r2SCAN-D4//PBE0-D3(BJ) predicts that the gas-phase reaction MoCl5 + HF → MoFCl4 + HCl (remark: not checked against measurements) has a reaction enthalpy at 298 K of -16.0 kJ/mol. PW6B95-D3(BJ)//ωB97X-D3(BJ) gives the homogeneous gas reaction in which Al(CH3)2Cl and Al(C2H5)3 swap ligands to yield Al(C2H5)(CH3)2 and Al(C2H5)2Cl (remark: not checked against measurements) a reaction enthalpy at 298 K of -1.8 kJ/mol. r2SCAN-D4//ωB97X-D3(BJ) gives the homogeneous gas reaction in which In(CH3)3 and AlI3 swap ligands to yield In(CH3)2I and Al(CH3)I2 (remark: not checked against measurements) a reaction enthalpy at 298 K of -57.8 kJ/mol. ωB97M-V//PBE0-D3(BJ) gives the gas-phase reaction Sn(NEt2)4 + H2O → Sn(NEt2)3(OH) + HNEt2 (remark: not checked against measurements) a reaction enthalpy at 298 K of -31.6 kJ/mol, a Gibbs energy of reaction at 298 K and 1 bar of -48 kJ/mol, a Gibbs energy of reaction at 500 K and 1 bar of -59 kJ/mol and a Gibbs energy of reaction at 700 K and 1 bar of -71 kJ/mol. PW6B95-D3(BJ)//ωB97X-D3(BJ) predicts that the gas-phase addition reaction of WOF4 with BH3 giving WH(BH2O)F4 (remark: not checked against measurements) has a reaction enthalpy at 298 K of -28.0 kJ/mol. ωB97M-V//PBE0-D3(BJ) predicts that the gas-phase reaction Mo(EtCp)2H2 → Mo(EtCp)2 + H2 (remark: not checked against measurements) has a reaction enthalpy at 298 K of 106.3 kJ/mol, a Gibbs energy of reaction at 298 K and 1 bar of 63 kJ/mol, a Gibbs energy of reaction at 500 K and 1 bar of 34 kJ/mol and a Gibbs energy of reaction at 700 K and 1 bar of 4 kJ/mol. PW6B95-D3(BJ)//ωB97X-D3(BJ) (ωB97X-V for some structures) gives the gas-phase oxidative addition Ru(PhEt) + CH3OH → RuH(CH3O)(PhEt) (PhEt: ethylbenzene) (remark: the same calculation in ωB97M-V missed its lab check on transition metals' reaction enthalpies) a reaction enthalpy at 298 K of -152.3 kJ/mol. ωB97M-V//PBE0-D3(BJ) predicts that the gas-phase reaction MoO2I2 → MoO2I + I (remark: not checked against measurements) has a reaction enthalpy at 298 K of 255.1 kJ/mol. r2SCAN-D4//ωB97X-D3(BJ) predicts that the gas-phase abstraction InF3 + H → InF2 + HF has a reaction enthalpy at 298 K of -141.3 kJ/mol. ωB97M-V//ωB97X-D3(BJ) predicts that the gas-phase silylation SiH2Cl2 + Si2Cl6 → SiH2ClSiCl3 + SiCl4 (remark: not checked against measurements) has a reaction enthalpy at 298 K of 6.1 kJ/mol, a Gibbs energy of reaction at 100 °C and 1 bar of 4.0 kJ/mol, a Gibbs energy of reaction at 200 °C and 1 bar of 3.0 kJ/mol, a Gibbs energy of reaction at 300 °C and 1 bar of 1.9 kJ/mol and a Gibbs energy of reaction at 400 °C and 1 bar of 0.7 kJ/mol. CCSD(T)//ωB97X-D3(BJ) predicts that the gas-phase insertion BBr3 + SiH2 → BBr2SiH2Br has a reaction enthalpy at 298 K of -236.0 kJ/mol. PBE0-D3(BJ)//ωB97X-D3(BJ) gives the gas-phase oxidative addition of HCl to Rh(CH2CHCH2)(CO)2 to form RhH(CH2CHCH2)Cl(CO)2 (remark: the same calculation in ωB97M-V missed its lab check on transition metals' reaction enthalpies; the path may end in a higher isomer of the product) a reaction enthalpy at 298 K of -18.9 kJ/mol. CCSD(T)//PBE0-D3(BJ) predicts that the gas-phase reaction Ti(NHtBu)(NMe2)3 → Ti(NH2)(NMe2)3 + Me2C=CH2 (remark: not checked against measurements) has a reaction enthalpy at 298 K of 73.9 kJ/mol. r2SCAN-D4//ωB97X-D3(BJ) gives the gas-phase reaction HfCpCl3 + Si(NH2)(OSiH3)3 → Hf(NH2)Cl3 + Si(OSiH3)3(cyclo[CHCHCHCHCH]) (second reactant: a molecular model of an amino group on oxide; surface modeled: silicon oxynitride) (remark: not checked against measurements) a reaction enthalpy at 298 K of 125.0 kJ/mol. ωB97M-V//PBE0-D3(BJ) gives the gas-phase reaction SbH2(SH) → SbH + H2S (remark: not checked against measurements) a reaction enthalpy at 298 K of 126.1 kJ/mol, a Gibbs energy of reaction at 298 K and 1 bar of 89 kJ/mol, a Gibbs energy of reaction at 500 K and 1 bar of 63 kJ/mol and a Gibbs energy of reaction at 700 K and 1 bar of 38 kJ/mol. r2SCAN-D4//PBE0-D3(BJ) gives the gas-phase reaction SiBrCl3 → SiBrCl2 + Cl (remark: not checked against measurements) a reaction enthalpy at 298 K of 435.5 kJ/mol. PBE0-D3(BJ)//ωB97X-D3(BJ) predicts that the gas-phase reaction MoOCl4 + HOSiH2OSiH2OH → MoO(OSiH2OSiH2OH)Cl3 + HCl (second reactant: a molecular model of a pair of neighbouring silanols; surface modeled: silica) (remark: not checked against measurements; the new group bends back onto the metal, which a surface may not allow) has a reaction enthalpy at 298 K of -51.9 kJ/mol. r2SCAN-D4//ωB97X-D3(BJ) predicts that the abstraction RhH(CO)4(g) + CH3(g) → Rh(CO)4(g) + CH4(g) (remark: the same calculation in ωB97M-V missed its lab check on transition metals' reaction enthalpies) has a reaction enthalpy at 298 K of -141.4 kJ/mol. r2SCAN-D4//ωB97X-D3(BJ) predicts that the homogeneous gas reaction in which Si(OCH3)4 and BH3 swap ligands to yield SiH(OCH3)3 and BH2OCH3 (remark: not checked against measurements) has a reaction enthalpy at 298 K of -35.4 kJ/mol. PBE0-D3(BJ) predicts that the gas-phase reaction SiH3N(C(CH3)(NCH(CH3)2))(CH(CH3)2) → SiHN(C(CH3)(NCH(CH3)2))(CH(CH3)2) + H2 (remark: not checked against measurements) has a reaction enthalpy at 298 K of 106.1 kJ/mol and a reaction entropy at 298 K and 1 bar of 117 J/(mol K). r2SCAN+rVV10//PBE0-D3(BJ) predicts that the gas-phase reaction Al(iPr-amd)(CH3)2 → Al(iPr-amd)(CH3) + CH3 (iPr-amd: N,N'-diisopropylacetamidinate) (remark: not checked against measurements) has a reaction enthalpy at 298 K of 330.3 kJ/mol. ωB97M-V//PBE0-D3(BJ) gives the gas-phase reaction Ti(CH3CH(CH3)O)4 → Ti(CH3CH(CH3)O)3(CH3CHO) + CH3 (remark: not checked against measurements) a reaction enthalpy at 298 K of 354.2 kJ/mol. ωB97M-V//PBE0-D3(BJ) gives the gas-phase reaction Zr(MeCp)2Me(OMe) + NH3 → Zr(MeCp)Me(NH2)(OMe) + MeCpH (remark: not checked against measurements) a reaction enthalpy at 298 K of 90.3 kJ/mol, a Gibbs energy of reaction at 298 K and 1 bar of 72 kJ/mol, a Gibbs energy of reaction at 500 K and 1 bar of 59 kJ/mol and a Gibbs energy of reaction at 700 K and 1 bar of 45 kJ/mol. ωB97M-V//PBE0-D3(BJ) gives the gas-phase reaction WEt5 → WHEt4 + C2H4 (remark: not checked against measurements) a reaction enthalpy at 298 K of 83.1 kJ/mol, a Gibbs energy of reaction at 298 K and 1 bar of 38 kJ/mol, a Gibbs energy of reaction at 500 K and 1 bar of 5 kJ/mol and a Gibbs energy of reaction at 700 K and 1 bar of -27 kJ/mol.